According to r2SCAN+rVV10, a neutral N interstitial in MnFe2PtNi12 (space group I4/mmm) (32-atom cell, from the pure elements) (remark: doubtful: it includes the strain energy of another functional's geometry) has an energy of formation of 0.75 eV.
At the r2SCAN+D3(BJ) level, v_O× (site 6 of 7) in BaCuO₇P₂ (space group #2) (44-site supercell, all Δμ = 0 relative to the elemental phases) (remark: doubtful: it includes the strain energy of another functional's geometry) shows an energy of formation of 4.60 eV.
According to MS2, W_Se× (next to 2 Mo and 1 W) in Mo₃Se₄Te₄W (space group #25) (24-site supercell, all Δμ = 0 relative to the elemental phases) (remark: doubtful: it includes the strain energy of another functional's geometry) has an energy of formation of 5.72 eV.
At the r2SCAN+SOC level, Ptᵢ× in Al₂LaMgPt₄ (space group #166) (32-site supercell, all Δμ = 0 relative to the elemental phases) shows an energy of formation of 0.52 eV.
According to DFT-HSE06, neutral antisite vanadium on the Pd sublattice in PdV₂ (space group #227) (24-atom simulation cell, V-rich chemical potentials) (remark: doubtful: it includes the strain energy of another functional's geometry) has an energy of formation of 0.51 eV.
According to SevenNet-0 (machine-learned potential), a neutral Zn-on-Te antisite in CaZnTeO5 (space group C2/c) (32-atom cell, from the pure elements) has an energy of formation of 5.73 eV.
At the DFT-PBEsol level, v_Cd× (site 6 of 7) in Cd₇S₂Se₆Sn (space group #8) (32-site supercell, all Δμ = 0 relative to the elemental phases) (remark: doubtful: it relaxed to a cell whose proportions differ from the given one's by over 8%) shows an energy of formation of 1.36 eV.
At the DFT (LDA) level, Xeᵢ× in Ba₂Cu₅LaS₆ (space group #12) (42-site supercell, all Δμ = 0 relative to the elemental phases) (remark: doubtful: it includes the strain energy of another functional's geometry) shows an energy of formation of 4.39 eV.
According to DFT-HSE06, v_Se× (site 2 of 2) in Pb₆S₂Se₃Te (space group #2) (36-site supercell, all Δμ = 0 relative to the elemental phases) (remark: doubtful: it includes the strain energy of another functional's geometry) has an energy of formation of 2.29 eV.
At the r2SCAN+SOC level, Ag_Rh× in AgAuRhY (space group #47) (32-site supercell, all Δμ = 0 relative to the elemental phases) (remark: doubtful: it includes the strain energy of another functional's geometry) shows an energy of formation of 1.66 eV.
At the DFT-PBEsol level, v_Sn× (site 1 of 2) in GaMg₄Sn₃ (space group #123) (32-site supercell, all Δμ = 0 relative to the elemental phases) (remark: doubtful) shows an energy of formation of 0.60 eV.
According to optB88-vdW, Inᵢ× in Bi₂CuIn₂ (space group #15) (30-site supercell, all Δμ = 0 relative to the elemental phases) (remark: doubtful: it includes the strain energy of another functional's geometry) has an energy of formation of 1.39 eV.
At the DFT-HSE06 level, a neutral Ti-on-Pt antisite (next to 2 Pt, 8 Si and 4 W) in TiWPt2Si4 (space group P4/mmm) (32-atom cell, from the pure elements) (remark: doubtful: it includes the strain energy of another functional's geometry) shows an energy of formation of 1.23 eV.
According to PET-OMat-S (machine-learned potential), a neutral Eu interstitial in RbEuO2 (space group R-3m) (28-atom cell, from the pure elements) has an energy of formation of -0.40 eV.
According to MS1, v_Al× in AlGaSSe₂ (space group #9) (30-site supercell, all Δμ = 0 relative to the elemental phases) (remark: doubtful: it includes the strain energy of another functional's geometry) has an energy of formation of 4.75 eV.
According to DFT-PBEsol, a neutral Ta vacancy in Ta2NbRu (space group Fm-3m) (32-atom cell, from the pure elements) has an energy of formation of 4.15 eV.